| Crystal | Space group | Theory | Result |
|---|---|---|---|
| Ni5 Ti7 Zr1 | Imm2 | r2SCAN | NN Ti–Ni separation 2.46 angstrom; nearest-neighbour spacing d(Ti–Ti) 2.65 angstrom; NN Zr–Ti separation 2.99 angstrom |
| O8 S2 Sr1 Zn1 | R-3 | r2SCAN | NN S–O separation 1.48 angstrom; NN Zn–O separation 2.10 angstrom; NN Sr–O separation 2.79 angstrom |